Calculated properties

At the DFT-PBEsol level, ordered LiBr₀.₅Cl₀.₅ (#123) shows a volume of 18.1 Å³/atom.